Computed values

transition-state theory on r2SCAN+rVV10 (no better than guessing on published processes) predicts that the initial uptake of tricarbonyl(trimethylenemethane)ruthenium after the inhibitor acetylacetone (enol) (100 Pa; a layer with a one-molecule gap in each cell wherever it stays) on clean (0001) surface of ruthenium in comparison with amorphous Ta₂O₅ bearing 4.7 OH per square nanometer (at 10 Pa precursor) (remark: this method missed its lab check on sticking probabilities; first steps on ideal surfaces, not a film's selectivity; one patch of a glass that a learned potential made; the limits are for a further step that takes 1 s or no time; the slab has a lower form; this approach missed its lab check on selectivity; uptake on Ru(0001) is rough) has a log10 uptake-rate ratio, Ru(0001) over Ta₂O₅, at 150 °C (lower bound) of 9.4 and a log10(uptake rate on Ru(0001) / uptake rate on Ta₂O₅) at 150 °C, upper limit of 12.3.